[PBE+U] K2 Mn2 O13 Ta4 (#12): highest spin magnetic moment among all atomic sites = 4.600 Bohr magnetons